Calculated properties

compound, space group, system, functional, remark, result
CoAg3C6N6, "P-31m, No. 162", -, DD-RSH-CAM, -, theoretical band gap 6.92 eV
Sr4Pt, "P2/m, No. 10", using the Ba4Pt cell parameters, GGA-PBEsol, -, mean distance to the nearest neighbour 2.980 Å; mean distance from the Sr site to its first shell of neighbours 2.997 Å
Hf4AuN2S, "P-6m2, No. 187", -, r²SCAN, -, phonon-limited resistivity at 300 K 43.3 μΩ cm
ordered HgS0.25Se0.75, "P-4m2, No. 115", -, GGA-PBEsol, -, lowest optical phonon at the zone centre (negative if imaginary) 17.80 cm⁻¹
Pb6S5Te, C2/m, -, GGA-PBEsol, -, volume 27.0 Å³/atom
SrAl2, "I41/amd, No. 141", -, vdW-DF-C09, -, density of states within about 0.2 eV of the Fermi level 0.633 states/eV per atom
SrZnSeO5, "C2/c, No. 15", -, r²SCAN, -, formation energy -1.56 eV/atom
L12 CrPd3, -, shear strain of +2.25% between the [110] and [001] directions, HSE, not the ground state, theoretical band gap 0.00 eV
Ca2ZnNiRu, "Cm, No. 8", -, PET-OMat-S (machine-learned potential), -, volume 20.1 Å³/atom
RbNa2Sc3S6, "Cm, No. 8", -, HSE, -, volume 22.1 Å³/atom
Ca3Ga2O6, "I4/mmm, No. 139", external pressure of 6 GPa, HSE, -, theoretical band gap 3.54 eV
SrPbCdO2ICl, "Cm, No. 8", -, HSE, -, formation energy -1.63 eV/atom